Calculated properties

With DD-r2SCAN, we obtain for Co_La in hexagonal lanthanum oxide (space group P-3m1, trigonal) (spin magnetic moments of 2 and 1 μB in charge states -2 and -3, respectively) (remark: it has rearranged away from the named sites; a lower electronic state was found; a real capture probably passes through an excited state; such barriers missed their lab check, and real ones can be far lower) a height of the crossing point above the initial-state minimum in the configuration coordinate diagram, electron capture at q = -2 of 0.09 eV and an electron capture barrier from Marcus theory (initial charge state -2) of 0.09 eV. With harmonic transition-state theory on RPBE//rev-vdW-DF2, we obtain for C₂H₂* dissociation to CHC* and H* on Mo/Si-terminated t-MoSi₂(110) a log10(kf/s⁻¹) at 200 °C of -5.5, a log10(kf/s⁻¹) at 300 °C of -2.1, a log10(kf/s⁻¹) at 400 °C of 0.3, a log₁₀(k_−1/s⁻¹), reverse step, per site with θ = 1 for each reacting adsorbate, T = 300 °C of 5.1 and a log10 of the fraction of gas-phase collisions with the surface that lead to reaction at 300 °C of 0.0.